Simulation summary

- 3-atom Co cluster on the Pt(111) surface, lowest-energy flat-lying configuration: r2SCAN+rVV10 (remark: includes a change of the slab's own moment) r_min(Co-Co) within the cluster 2.50 Å, closest contact with a surface Pt atom 2.46 Å, sum of the Bader charges of the cluster atoms 1.36 e, Hirshfeld net spin population N↑ − N↓ of the cluster 6.9 μ_B, adhesion energy relative to the free cluster frozen in its supported geometry (positive = bound) 8.91 eV